compound, space group, case, method, remark, harmonic average of the effective mass of holes over crystal directions [m_0]
monoclinic ordered Mg0.125Cd0.375Zn0.5O, Pm, +1.5% uniaxial strain along [001], PBEsol, doubtful: the gap is so narrow that the bands may be inverted, 0.265
In7P4As3, Cm, -, PBEsol+D3(BJ), -, 0.075
orthorhombic ordered Na0.25Li0.75H, Pmmm, -, LDA, -, 0.615
tetragonal ordered Si0.5Ge2.5N4, I-4, "+2% biaxial strain in the (001) plane, other dimensions held", PBE, doubtful, 1.539
trigonal GaAl2N3, P3m1, -, PBE, -, 0.714
rutile GeO2, P42/mnm, -, PBE, -, 1.324
orthorhombic AgYOS, Pmm2, -, PBE, -, 1.086
LiBiO2, P-6m2, -, r2SCAN+D3(BJ), -, 0.248